Simulation summary

PBEsol gives a (101) film of TaIr (about 11 Å thick ({210} on the underlying cubic axes)) a work function φ of 4.90 eV.
r2SCAN gives Zn3Ni2Rh (1 0 1) (space group P4/mmm) (8.3 Å film) an average nearest-neighbor distance of 2.442 Å, a film thickness measured between the outermost atomic centers of 7.130 Å and a shortest interatomic distance d_min of 2.348 Å.
WC gives Pt2W (0 0 1) (space group Cmcm) (11.3 Å film) an electronic DOS in a window of about ±0.2 eV centered on the Fermi energy of 0.537 states/eV per atom.
PET-OMat-S (machine-learned potential) gives Zn at the Pd position in PdTa3 (space group Pm-3n) (1 in 8) a substitution energy E_sub of 0.66 eV.
OFR2 predicts that Bi at the Ge position (site 1 of 4) in Ge4Si5C3 (space group P3m1) (1 in 12) has an electronic DOS in a window of about ±0.4 eV centered on the Fermi energy of 0.120 states/eV per atom.
r2SCAN gives InZnZr4 (space group C2/m) a cell length a of 10.67 Å, a b-axis length of 3.818 Å, a unit cell dimension c of 6.637 Å, a mass density of 7.041 g/cm^3, an average nearest-neighbor distance of 2.973 Å and an interaxial angle β in the conventional cell of 108.0 degrees.
r2SCAN predicts that Ti3SnC (space group P4/mbm) has a formation energy of -0.68 eV/atom.
AM05 gives Zn2Sn2BiAsSb2 (space group P1) a formation energy of 0.07 eV/atom.
PBEsol gives In3Sc4N7 (space group R3) a mean electronic dielectric constant ε_∞ of 9.397 and a long-wavelength index of refraction (isotropic average) of 3.065.
HISS predicts that a neutral As vacancy in a sheet of Sb3AsS6 (40-atom cell) (remark: doubtful) has an ionization potential of 5.73 eV.
LDA predicts that V2MgCl6 (space group C2/m) (remark: not the ground state; doubtful) has a conduction-band effective mass of 2.03 m_e.
r2SCAN+rVV10 predicts that Ni3La3Ge2 (space group Cmcm) has a formation energy of -0.57 eV/atom.